Calculated properties

Within PBEsol, Na2AlScTe4 in P2/m is found to have a shear modulus (Hill average) of 20.07 GPa, a Young's modulus (Hill average) of 50.73 GPa, a Poisson's ratio (Hill average) of 0.264, a longitudinal speed of sound in a polycrystal of 3.632 km/s, a transverse speed of sound in a polycrystal of 2.057 km/s and an elastic Debye temperature of 225.6 K.
Within PET-OMat-S (machine-learned potential), Co2Cu5 in R-3m is found to have a shear modulus (Hill average) of 59.56 GPa, a Young's modulus (Hill average) of 158.5 GPa, an elastic constant C11 of 265.4 GPa, an elastic constant C12 of 116.8 GPa, an elastic constant C13 of 92.84 GPa and an elastic constant C33 of 270.8 GPa.
Within PET-OMat-S (machine-learned potential), MnIrCoGe in F-43m is found to have a shear modulus (Hill average) of 68.11 GPa, a Young's modulus (Hill average) of 182.2 GPa, an elastic constant C11 of 243.2 GPa, an elastic constant C12 of 158.1 GPa, an elastic constant C44 of 93.38 GPa and a Poisson's ratio (Hill average) of 0.337.
FeNi4PdSb in P4/mmm was studied in MACE-MPA-0 (machine-learned potential), where its shear modulus (Hill average) equals 60.72 GPa, its Young's modulus (Hill average) equals 159.9 GPa, its elastic constant C11 equals 196.8 GPa, its elastic constant C12 equals 105.0 GPa, its elastic constant C13 equals 126.4 GPa and its elastic constant C33 equals 204.8 GPa.
TlScF6 in R-3 was studied in PBEsol, where its shear modulus (Hill average) equals 15.24 GPa, its Young's modulus (Hill average) equals 26.37 GPa, its elastic constant C11 equals 25.49 GPa, its elastic constant C12 equals -17.33 GPa and its elastic constant C13 equals 8.54 GPa.
W6NiGa in Pm-3 was studied in SevenNet-0 (machine-learned potential), where its shear modulus (Hill average) equals 108.1 GPa, its Young's modulus (Hill average) equals 292.0 GPa, its elastic constant C11 equals 593.2 GPa, its elastic constant C12 equals 193.2 GPa, its elastic constant C44 equals 69.73 GPa and its Poisson's ratio (Hill average) equals 0.351.
Ga2STe2 in Imm2 was studied in PET-OMat-S (machine-learned potential), where its shear modulus (Hill average) equals 15.47 GPa, its Young's modulus (Hill average) equals 37.21 GPa, its Poisson's ratio (Hill average) equals 0.203, its longitudinal speed of sound in a polycrystal equals 2.972 km/s, its transverse speed of sound in a polycrystal equals 1.815 km/s and its elastic Debye temperature equals 191.7 K.
RbNa2AgO2 in I4/mmm (on the lattice of CsNa2AgO2) was studied in MACE-MPA-0 (machine-learned potential), where its shear modulus (Hill average) equals 7.04 GPa, its Young's modulus (Hill average) equals 19.31 GPa, its elastic constant C11 equals 41.32 GPa, its elastic constant C12 equals 16.84 GPa, its elastic constant C13 equals 21.63 GPa and its elastic constant C33 equals 26.12 GPa.
Within PET-MAD-S 1.6 (machine-learned potential), KHgCl3 in Pm-3m is found to have a shear modulus (Hill average) of 12.06 GPa, a Young's modulus (Hill average) of 32.20 GPa, an elastic constant C11 of 56.19 GPa, an elastic constant C12 of 20.75 GPa, an elastic constant C44 of 9.27 GPa and a Poisson's ratio (Hill average) of 0.335.
Within GFN1-xTB (tight binding), SiGe in P63mc is found to have a shear modulus (Hill average) of 38.90 GPa, a Young's modulus (Hill average) of 99.74 GPa, an elastic constant C11 of 132.9 GPa, an elastic constant C12 of 53.27 GPa, an elastic constant C13 of 42.33 GPa and an elastic constant C33 of 144.2 GPa.
Within EAM (force field), TiFe5 in F-43m is found to have a shear modulus (Hill average) of 82.88 GPa, a Young's modulus (Hill average) of 215.6 GPa, an elastic constant C11 of 269.0 GPa, an elastic constant C12 of 135.5 GPa, an elastic constant C44 of 95.78 GPa and a Poisson's ratio (Hill average) of 0.300.
Within SevenNet-l3i5 (machine-learned potential), ZnSnO3 in R32 is found to have a shear modulus (Hill average) of 48.49 GPa, a Young's modulus (Hill average) of 131.4 GPa, an elastic constant C11 of 241.3 GPa, an elastic constant C12 of 136.3 GPa, an elastic constant C13 of 95.25 GPa and an elastic constant C33 of 227.9 GPa.
RbKTiCl6 in I-4 was studied in r2SCAN, where its shear modulus (Hill average) equals 8.21 GPa, its Young's modulus (Hill average) equals 20.94 GPa, its elastic constant C11 equals 28.06 GPa, its elastic constant C12 equals 6.89 GPa and its elastic constant C13 equals 11.74 GPa.
ordered Ti1.5Zr0.5BiP in P-3m1 (P3m1 order with 4% unlike pairs) was studied in PBEsol, where its shear modulus (Hill average) equals 62.62 GPa, its Young's modulus (Hill average) equals 158.9 GPa, its highest zone-centre vibration of the computed cell equals 412.8 cm⁻¹, its Poisson's ratio (Hill average) equals 0.269, its longitudinal speed of sound in a polycrystal equals 5.042 km/s and its transverse speed of sound in a polycrystal equals 2.834 km/s.
Within SevenNet-l3i5 (machine-learned potential), Zr4GaCdC2 in P-6m2 is found to have a shear modulus (Hill average) of 49.74 GPa, a Young's modulus (Hill average) of 128.5 GPa, an elastic constant C11 of 175.0 GPa, an elastic constant C12 of 72.11 GPa, an elastic constant C13 of 66.52 GPa and an elastic constant C33 of 165.0 GPa.
Within r2SCAN, K2CuCoH6 in P-3m1 is found to have a shear modulus (Hill average) of 17.18 GPa, a Young's modulus (Hill average) of 43.47 GPa, an elastic constant C11 of 49.15 GPa, an elastic constant C12 of 15.45 GPa and an elastic constant C13 of 1.94 GPa.